Calculated properties

When rock-salt HfN(001) (11.3 Å thick) is calculated with GGA-PBEsol, the work function is 2.42 eV. In the lab, HfN (Fm-3m) shows a work function of 3.7 eV.